Calculated properties

* bare non-crystalline Al$_2$O$_3$, one impact of a neutral 25 eV Ar atom, incident along the normal, on a line that passes 0.83 Å from O 1.5 Å below the top and 1.21 Å from Al 1.9 Å below the top, slab at 0 K, at the moment of the greatest force on the projectile: PBEsol on r2SCAN geometries (remark: not checked against measurements; one trajectory, not a mean; a learned potential made the glass) potential energy (relative to the slab at rest and the projectile far away) 8.16 eV
* Si(111), with one H on each top Si atom, after 7.8 exchanges per nm² of H for F, one impact of a neutral 25 eV Ar atom, incident along the normal, aimed at a point 0.1 Å from the highest Si atom, on a line that passes 0.10 Å from F 1.6 Å above the top and 0.10 Å from Si at the top, slab at 0 K, at the moment of the greatest force on the projectile: r2SCAN meta-GGA (remark: not checked against measurements; one trajectory, not a mean) potential energy (relative to the slab at rest and the projectile far away) 12.26 eV
* a-SiO$_2$ (free OH areal density 1.4 nm⁻²), one impact of a neutral 35 eV Ar atom, incident along the normal, on a line that passes 0.34 Å from O 0.6 Å below the top and 1.46 Å from Si 1.2 Å below the top, slab at 0 K, at the moment of the greatest force on the projectile: r2SCAN+rVV10 on r2SCAN geometries (remark: not checked against measurements; one trajectory, not a mean; a learned potential made the glass) potential energy (relative to the slab at rest and the projectile far away) 11.50 eV